First-principles data

formula; space group; method; result
CrAl2S4; Fd-3m; r2SCAN; "ωp 1.41 eV; RMS Fermi velocity 1.80 ×10⁵ m/s; bulk resistivity × electron mean free path 51.0 ×10⁻¹⁶ Ω m²; degree of spin polarization of the current 100 %"
Ba5Ca; P4/mmm; r2SCAN; "ωp 1.87 eV; RMS Fermi velocity 3.28 ×10⁵ m/s; bulk resistivity × electron mean free path 49.5 ×10⁻¹⁶ Ω m²; lowest Drude plasma frequency 1.76 eV; plasma frequency along the direction where it is highest 2.07 eV; worst-axis ρ0λ 55.1 ×10⁻¹⁶ Ω m²"
MoTaSb; P4/nmm; r²SCAN+rVV10; "ωp 2.99 eV; RMS Fermi velocity 3.45 ×10⁵ m/s; bulk resistivity × electron mean free path 21.0 ×10⁻¹⁶ Ω m²; lowest Drude plasma frequency 2.43 eV; plasma frequency along the direction where it is highest 3.23 eV; ρ × λ (best axis) 18.0 ×10⁻¹⁶ Ω m²"
Np2MnRb2Te6; C2/m; r²SCAN+rVV10; "ωp 0.99 eV; RMS Fermi velocity 1.48 ×10⁵ m/s; bulk resistivity × electron mean free path 86.4 ×10⁻¹⁶ Ω m²; lowest Drude plasma frequency 0.16 eV; plasma frequency along the direction where it is highest 1.31 eV; ρ × λ (best axis) 52.6 ×10⁻¹⁶ Ω m²"
Ga6Fe6Yb; Immm; r2SCAN; "ωp 2.72 eV; RMS Fermi velocity 2.95 ×10⁵ m/s; bulk resistivity × electron mean free path 21.8 ×10⁻¹⁶ Ω m²; lowest Drude plasma frequency 2.38 eV; plasma frequency along the direction where it is highest 3.24 eV; ρ × λ (best axis) 17.3 ×10⁻¹⁶ Ω m²"
Y2VZnN; P4/mmm; r2SCAN; "ωp 2.50 eV; RMS Fermi velocity 4.08 ×10⁵ m/s; bulk resistivity × electron mean free path 33.5 ×10⁻¹⁶ Ω m²; lowest Drude plasma frequency 2.40 eV; plasma frequency along the direction where it is highest 2.69 eV; ρ × λ (best axis) 29.7 ×10⁻¹⁶ Ω m²"
AlIn3Sr; I4mm; r2SCAN; "ωp 4.19 eV; RMS Fermi velocity 9.60 ×10⁵ m/s; bulk resistivity × electron mean free path 28.6 ×10⁻¹⁶ Ω m²; lowest Drude plasma frequency 2.59 eV; plasma frequency along the direction where it is highest 4.79 eV; ρ × λ (best axis) 22.6 ×10⁻¹⁶ Ω m²"
La6Ni2Al; Immm; r2SCAN; "ωp 1.98 eV; RMS Fermi velocity 2.38 ×10⁵ m/s; bulk resistivity × electron mean free path 32.1 ×10⁻¹⁶ Ω m²; lowest Drude plasma frequency 1.79 eV; plasma frequency along the direction where it is highest 2.08 eV; ρ × λ (best axis) 29.4 ×10⁻¹⁶ Ω m²"
Ga2AuBa2; C2/c; r2SCAN; "ωp 2.32 eV; RMS Fermi velocity 3.64 ×10⁵ m/s; bulk resistivity × electron mean free path 35.2 ×10⁻¹⁶ Ω m²; lowest Drude plasma frequency 1.92 eV; plasma frequency along the direction where it is highest 2.83 eV; ρ × λ (best axis) 25.8 ×10⁻¹⁶ Ω m²"
BiBa3O6; R-3; r2SCAN; "ωp 0.78 eV; RMS Fermi velocity 0.83 ×10⁵ m/s; bulk resistivity × electron mean free path 75.2 ×10⁻¹⁶ Ω m²; lowest Drude plasma frequency 0.69 eV; plasma frequency along the direction where it is highest 0.82 eV; ρ × λ (best axis) 69.6 ×10⁻¹⁶ Ω m²"
CuPtPd6; P4/mmm; r2SCAN; "ωp 5.03 eV; RMS Fermi velocity 3.38 ×10⁵ m/s; bulk resistivity × electron mean free path 8.88 ×10⁻¹⁶ Ω m²; lowest Drude plasma frequency 4.28 eV; plasma frequency along the direction where it is highest 5.37 eV; ρ × λ (best axis) 8.12 ×10⁻¹⁶ Ω m²"
MoEuSr2O6; P2_1/c; r2SCAN; "ωp 0.75 eV; RMS Fermi velocity 1.01 ×10⁵ m/s; bulk resistivity × electron mean free path 113 ×10⁻¹⁶ Ω m²; lowest Drude plasma frequency 0.72 eV; plasma frequency along the direction where it is highest 0.79 eV; ρ × λ (best axis) 105 ×10⁻¹⁶ Ω m²"
Pd3SrAs; P4/nmm; r2SCAN; "ωp 3.24 eV; RMS Fermi velocity 4.02 ×10⁵ m/s; bulk resistivity × electron mean free path 20.4 ×10⁻¹⁶ Ω m²; lowest Drude plasma frequency 3.19 eV; plasma frequency along the direction where it is highest 3.32 eV; ρ × λ (best axis) 17.2 ×10⁻¹⁶ Ω m²"
CuPt2Ti; I4/mmm; r2SCAN; "ωp 4.84 eV; RMS Fermi velocity 5.45 ×10⁵ m/s; bulk resistivity × electron mean free path 12.2 ×10⁻¹⁶ Ω m²; lowest Drude plasma frequency 3.98 eV; plasma frequency along the direction where it is highest 6.21 eV; ρ × λ (best axis) 7.31 ×10⁻¹⁶ Ω m²"
Ir9ZrSc2; P4/mmm; r2SCAN; "ωp 5.41 eV; RMS Fermi velocity 3.97 ×10⁵ m/s; bulk resistivity × electron mean free path 7.51 ×10⁻¹⁶ Ω m²; lowest Drude plasma frequency 4.93 eV; plasma frequency along the direction where it is highest 5.64 eV; ρ × λ (best axis) 6.97 ×10⁻¹⁶ Ω m²"
Ga5Ni3Ca2; Ibam; r2SCAN; "ωp 3.22 eV; RMS Fermi velocity 3.86 ×10⁵ m/s; bulk resistivity × electron mean free path 19.7 ×10⁻¹⁶ Ω m²; lowest Drude plasma frequency 2.94 eV; plasma frequency along the direction where it is highest 3.66 eV; ρ × λ (best axis) 16.2 ×10⁻¹⁶ Ω m²"